Simulation summary

According to r2SCAN, TaCr2 on AlGaN2(0001) has an interface energy E_int of 1.17 J m⁻². At the r2SCAN level, Pt3Pb on SiGe(001) shows an interface energy E_int of -1.83 J m⁻². According to r2SCAN, InBi on 6H-SiC(000-1) has an interface energy E_int of 1.84 J m⁻². According to r2SCAN, RuB2 on BeTe(001) has an interface energy E_int of 1.73 J m⁻².